Computed values

We ran HSE06-D3(BJ)//r2SCAN+rVV10 with a ωB97M-V cluster correction on the etch step (*O)3Si(OH) + HF(g) + NH3(g) → (*O)2SiF(OH) + *OH + NH3(g) (HF breaking the Si-O back bond, with NH3 as the proton's relay) on a-SiO2 with 2.1 OSiMe3/nm² and 2.1 OH/nm² (at the silicon atom originally bound to oxygen at 1.60, 1.61, 1.62 and 1.65 Å, with the 1.61 Å bond being cleaved, 1.45 nm² slab model) (remark: not checked against measurements; a proton is already shared or passed in the adsorbed state; one patch of a glass that a learned potential made; one site of one small amorphous model) and found that its simultaneous adsorption energy of both reactant molecules (below zero when bound) is -1.30 eV.